Calculated properties

Compound; Space group; Case; Theory; Remark; Result
YPd₂B₂C (yttrium palladium borocarbide); I4/mmm, #139; (112) face; r2SCAN; -; specific surface energy 1.31 J/m^2
(103) Ba₂LaO₃ surface; Immm, #71; -; r2SCAN; -; workfunction 2.71 eV
NiPtSi₂; P2₁/m, #11; -; r2SCAN; -; "shear modulus G 86 GPa; Young's modulus (Y) 224 GPa"
NaSi2N3; Cmc21; -; r2SCAN; -; "high-frequency relative permittivity 3.90; lowest optical phonon frequency 203 cm⁻¹; maximum phonon frequency ω_max at Γ (with NAC) 1262 cm⁻¹; polar coupling factor 1/ε(∞) − 1/ε(0) 0.1318"
ZnBe2Se3; Cc; -; r2SCAN; -; average volume per atom 18.9 Å^3/atom
Cu2CdSiTeS3; Pmn21; -; r2SCAN; -; "shear modulus G 28 GPa; Young's modulus (Y) 73 GPa"
Al₈BC₅; Cm, #8; -; r2SCAN+rVV10; -; average volume per atom 11.8 Å^3/atom
Ca₄Ta₂O₉; P3̄c1, #165; -; r2SCAN; -; "shear modulus G 57 GPa; Young's modulus (Y) 148 GPa"
Cs₂BiHgBr₆; Fm3̄m, #225; -; r2SCAN+rVV10; -; total magnetic moment per atom 0.00 μB per atom
(131) Sc₅MoN₆ surface; C2/m, #12; -; r2SCAN; -; specific surface energy 1.44 J/m^2
GaSbS4; P2/m; -; r2SCAN+rVV10; -; "shear modulus G 24 GPa; Young's modulus (Y) 59 GPa"
MgGa2Te2Se2; C2; temperature: 300; PBEsol; -; κL along the c axis at 300 K from the phonon BTE with PBEsol 3.23 W/(m·K)
L12 NiPt3; Pm-3m; -; r2SCAN; -; formation energy from the elements -0.09 eV atom⁻¹
VB3; C2/m; -; r2SCAN; -; "α²F-weighted log-average phonon energy from r2SCAN 54.1 meV; electron–phonon coupling constant times mean square phonon energy in r2SCAN 880 meV²"
La₂Fe₂S₅; Cmc2₁, #36; -; r2SCAN+DMFT at 600 K with no U on the anions; with a gap that is probably too wide; "photon energy at which an insulator's DMFT absorption coefficient reaches 5 μm⁻¹ 1.8 eV; solar absorptance αs of the 200 nm insulating film (DMFT) 58 %; optical absorption coefficient α at λ = 633 nm (DMFT) 5.8 per μm; 633 nm optical reflectivity within DMFT 27 %"
Sc₄Bi₃Se; Cmmm, #65; -; the bands' velocities (r2SCAN, with PBEsol's spin-orbit correction); -; plasma frequency (r2SCAN, with any SOC correction) 3.18 eV